First-principles data

Task: estimate the RPBE on r2SCAN geometries result for a Mn substitutional on Ta (Mn_Ta) in N6Ta5 [P63/mcm] (energetically preferred site among the inequivalent ones) (remark: not checked against measurements; a structure wasn't relaxed in its final electronic state; the lone guest isn't fully relaxed).
Answer: solution energy (against bulk Mn and bulk Ta) 0.74 eV

Q: What does r²SCAN give for a Be substitutional on N (Be_N) in AlNTi2 [P63/mmc] (remark: not checked against measurements)?
A: The solution energy (against bulk Be and N2) is 5.79 eV.

Q: What does r²SCAN give for the bound F–vacancy pair, with the vacancy on the B site, in B2Nb [P6/mmm] (B vacancy creation plus F insertion beside 1 B, chemical potentials set by F2 gas and pure boron) (remark: not checked against measurements; the real crystal is probably full of vacancies, unlike this ideal one)?
A: The solution energy (without zero-point energy) is 1.24 eV and the solution energy (with zero-point energy) is 1.28 eV.

Q: What does r²SCAN give for an added Ru atom in a-Ta50N32O18 (relaxed from the largest voids, site-averaged) (remark: not checked against measurements; a learned potential made the glass; an estimate, as the glass settled further at some sites; the glass settled further at some sites)?
A: The solution energy (against bulk Ru) is 0.69 eV.

Q: What does r²SCAN give for interstitial N in Ta2C [P-3m1] (most stable site, N next to 6 Ta and 2 C, N taken from N2 gas) (remark: not checked against measurements)?
A: The solution energy (without zero-point energy) is -1.17 eV and the solution energy (with zero-point energy) is -1.14 eV.

Task: estimate the RPBE on rescaled r2SCAN geometries result for an interstitial I atom (I_i) in Al3Ti [I4/mmm] (minimum-energy configuration, I_Al plus kicked-out Al, I coordination 4 Ti + 8 Al, off-lattice host Al, I2(g) as the I reservoir) (remark: not checked against measurements; the lowest interstitial has a host atom off its site, which may take a high barrier to reach; a lower, broken-up form of the interstitial isn't counted).
Answer: solution energy (without zero-point energy) 5.17 eV and solution energy (with zero-point energy from r2SCAN) 5.19 eV

Task: estimate the r2SCAN+rVV10 on rescaled r2SCAN geometries result for interstitial Cl in TaSi2 [P6222] (most stable site, Cl taken from HCl with release of H2) (remark: not checked against measurements).
Answer: solution energy (without zero-point energy) 7.50 eV and solution energy (with zero-point energy from r2SCAN) 7.50 eV

Q: What does PBE0-D3(BJ) on r2SCAN+rVV10 geometries give for one N2 molecule in amorphous ZrSiO4 (at one cell's lowest site, centred 2.44 Å from the nearest atom of the undisturbed glass, closest contact N to O 2.52 Å) (remark: not checked against measurements; a learned potential made the glass; bonds of the glass change)?
A: The solution energy (from the free gas, negative if bound) is 0.23 eV.

Task: estimate the r²SCAN result for Ir on Ta's site in Ta [P42/mnm] (the lowest of the inequivalent sites) (remark: not checked against measurements).
Answer: solution energy (against bulk Ir) -2.07 eV

Q: What does r²SCAN give for a Ni substitutional on Mo (Ni_Mo) in MoP [P-6m2] (remark: not checked against measurements)?
A: The solution energy (against bulk Ni and bulk Mo) is 1.67 eV.

Task: estimate the r²SCAN result for a Pd substitutional on C (Pd_C) in CMo2 [Pbcn] (chemical-potential range limited by precipitation of the pure elements or by vacancies forming spontaneously, without other compounds as competing phases) (remark: not checked against measurements).
Answer: solution energy (Mo-rich, Pd from bulk Pd) 4.91 eV and solution energy (C-rich, Pd from bulk Pd) 5.42 eV

Q: What does RPBE on rescaled r2SCAN geometries give for an interstitial C atom (C_i) in B2Hf [P6/mmm] (energetically preferred site, surrounded by 2 B, C chemical potential set by diamond) (remark: not checked against measurements)?
A: The solution energy (without zero-point energy) is 5.02 eV.

Task: estimate the PBEsol on r2SCAN geometries result for a Ga substitutional on N (Ga_N) in N3Nb4 [I4/mmm] (lowest of the nonequivalent sites, elemental-reference or zero-vacancy-energy bounds for the rich limits, equilibrium with other compounds disregarded) (remark: not checked against measurements).
Answer: solution energy (Nb-rich, Ga from bulk Ga) 3.78 eV and solution energy (N-rich, Ga from bulk Ga) 6.49 eV

Q: What does RPBE on r2SCAN geometries give for an added Ta atom in a-TiN (relaxed from the largest voids, site-averaged) (remark: not checked against measurements; a learned potential made the glass; an estimate, as the glass settled further at some sites)?
A: The solution energy (against bulk Ta) is 0.23 eV.

Task: estimate the RPBE on r2SCAN geometries result for Ag on Al's site in RhAl [Pm-3m] (rich limits set by the pure elements or spontaneous vacancies, ignoring other compounds) (remark: not checked against measurements).
Answer: solution energy (Rh-rich, Ag from bulk Ag) 0.32 eV and solution energy (Al-rich, Ag from bulk Ag) 1.91 eV

Task: estimate the HSE06 on r2SCAN geometries result for an added Ni atom in a-GeSe (in charge state +1, E_F = (E_VBM + E_CBM)/2, averaged over the most favourable site per cell) (remark: not checked against measurements; a learned potential made the glass; charge or spin leaves the guest in some cells).
Answer: solution energy (against a free Ni atom) -3.62 eV

Q: What does PBEsol on r2SCAN geometries give for Fe on Ru's site in RuTi [Pm-3m] (rich limits set by the pure elements or spontaneous vacancies, ignoring other compounds) (remark: not checked against measurements)?
A: The solution energy (Ru-rich, Fe from bulk Fe) is 0.67 eV and the solution energy (Ti-rich, Fe from bulk Fe) is -0.84 eV.

Q: What does PBEsol on r2SCAN geometries give for an interstitial Ir atom (Ir_i) in Si2Ti [Cmcm] (remark: not checked against measurements)?
A: The solution energy (against bulk Ir) is 1.00 eV.

Q: What does optB86b-vdW on r2SCAN geometries give for Ni on Hf's site in Hf [P63/mmc] (remark: not checked against measurements)?
A: The solution energy (against bulk Ni) is 0.44 eV.

Task: estimate the PBEsol on rescaled r2SCAN geometries result for an interstitial F atom (F_i) in CMo [P-6m2] (energetically most favorable site, F supplied by HF precursor, H2 given off) (remark: not checked against measurements).
Answer: solution energy (without zero-point energy) 5.09 eV and solution energy (with zero-point energy from r2SCAN) 5.05 eV

Task: estimate the optB86b-vdW on r2SCAN geometries result for Ga on Ti's site in Ti2N [P42/mnm] (remark: not checked against measurements).
Answer: solution energy (against bulk Ga and bulk Ti) 3.10 eV

Q: What does r²SCAN give for Y on W's site in WSi2 [I4/mmm] (rich limits set by the pure elements or spontaneous vacancies, ignoring other compounds) (remark: not checked against measurements; may not be converged with the cell's size)?
A: The solution energy (W-rich, Y from bulk Y) is 3.08 eV and the solution energy (Si-rich, Y from bulk Y) is 2.15 eV.

Task: estimate the RPBE on r2SCAN geometries result for a Ca substitutional on Mo (Ca_Mo) in MoN [Pnma] (chemical-potential range limited by precipitation of the pure elements or by vacancies forming spontaneously, without other compounds as competing phases) (remark: not checked against measurements; the perfect host can distort, which makes this less sure).
Answer: solution energy (Mo-rich, Ca from bulk Ca) 0.01 eV and solution energy (N-rich, Ca from bulk Ca) -0.43 eV

Task: estimate the r²SCAN result for an added Ga atom in a-TiB2 (relaxed from the largest voids, site-averaged) (remark: not checked against measurements; a learned potential made the glass; the glass settled further at some sites; an estimate, as the glass settled further at some sites).
Answer: solution energy (against bulk Ga) 0.68 eV